Si–Si bond scission by aqueous OH⁻ in SiH(GeH3)2-SiH3 (SiGe cluster model), 3 extra explicit H2O, [etchant] = 1 M, associative pathway | ωB97M-V/SMD//B3LYP-D4 (remark: this method missed its lab check) | Gibbs energy barrier at 25 °C (largest rise from the reactants or any minimum reached first): 62.5 kJ/mol | log10 of the Eyring rate per bond in s⁻¹ (25 °C, 1 mol/L of etchant): 1.8 | log10 of the second-order Eyring rate constant per bond in L mol⁻¹ s⁻¹ (25 °C, dilute limit): 1.8
Si-Si oxidation in the Si(OH)3-SiH3 silicon cluster model by H2O2(aq), +6 explicit H₂O, c(etchant) = 1 mol/L, stepwise oxidation, alternative to the most favorable path found | ωB97M-V/SMD//B3LYP-D4 (remark: this method missed its lab check) | Gibbs energy barrier at 25 °C (largest rise from the reactants or any minimum reached first): 95.8 kJ/mol
Ga–O scission by H3PO4(aq) in a cluster model of In, Ga, Zn or Sn oxide such as IGZO or ITO (Ga(OH)2(H2O)–OIn(OH)2(H2O)), explicit solvation by 3 further H2O, 1 mol dm⁻³ etchant, mechanism in which the metal first coordinates the new ligand | ωB97M-V/C-PCM//B3LYP-D4 (remark: this method missed its lab check; the metal has fewer neighbors than in many solids, so may react far more easily than its film; the metal may hold too few waters; ωB97M-V's barriers on metals are below measured ones; forms with a further bridge, which can be much lower, were left out) | Gibbs energy barrier at 25 °C (largest rise from the reactants or any minimum reached first): 36.0 kJ/mol | log10 of the Eyring rate per bond in s⁻¹ (25 °C, 1 mol/L of etchant): 6.5
cleavage of the Si–N bond of the silicon nitride cluster model Si(NH2)2(OH)-NHSiH3 by HF in aqueous solution, 3 extra explicit H2O, [etchant] = 1 M, associative pathway | PBE0-D3(BJ)/SMD//B3LYP-D4 (remark: this method missed its lab check; probably overstates the barrier, as another protonated group would leave first; ωB97M-V's Si-N barriers are far below those from measured etch rates) | Gibbs energy barrier at 25 °C (largest rise from the reactants or any minimum reached first): 47.3 kJ/mol | log10 of the Eyring rate per bond in s⁻¹ (25 °C, 1 mol/L of etchant): 4.5
Si-Si bond oxidation in an aqueous medium with HO2⁻ as the oxidant (silicon represented by a Si(OH)2F-SiH3 cluster), reactants plus 3 explicit H2O, etchant conc. 1 M, multistep oxidative route | ωB97M-V/SMD//B3LYP-D4 (remark: this method missed its lab check) | Gibbs energy barrier at 25 °C (largest rise from the reactants or any minimum reached first): 37.3 kJ/mol | log10 of the Eyring rate per bond in s⁻¹ (25 °C, 1 mol/L of etchant): 6.3
the aqueous cleavage of the Si-Cl bond of Si(OSiH3)3-Cl (a cluster model of SiO2 with leftover Cl) by F⁻, 3 further explicit waters, etchant at 1 mol/L, associative path | PBE0-D3(BJ)/SMD//B3LYP-D4 (remark: this method missed its lab check; rough, as its top isn't a saddle) | Gibbs energy barrier at 25 °C (largest rise from the reactants or any minimum reached first): 47.8 kJ/mol | log10 of the Eyring rate per bond in s⁻¹ (25 °C, 1 mol/L of etchant): 4.4
Ge–Si bond cleavage in Ge(SiH3)(OH)2-SiH3 (a cluster model of SiGe) by F⁻ in aqueous solution, 3 extra explicit H2O, [etchant] = 1 M, associative pathway | r2SCAN-D4/SMD//B3LYP-D4 (remark: this method missed its lab check; ωB97M-V's barriers for Ge and SiGe are far above those from measured etch rates) | Gibbs energy barrier at 25 °C (largest rise from the reactants or any minimum reached first): 118.3 kJ/mol | log10 of the Eyring rate per bond in s⁻¹ (25 °C, 1 mol/L of etchant): -7.9
Si–O bond-breaking step in the wet etching of SiO2 (modeled by the SiF3-OSiH3 cluster) by aqueous HF with H3PO4, associative reaction path, 1 M etchant as a preformed complex, 3 added explicit waters | r2SCAN-D4/SMD//B3LYP-D4 (remark: this method missed its lab check) | Gibbs energy barrier at 25 °C (largest rise from the reactants or any minimum reached first): 34.8 kJ/mol | log10 of the Eyring rate per bond in s⁻¹ (25 °C, 1 mol/L of preassociated etchant): 6.7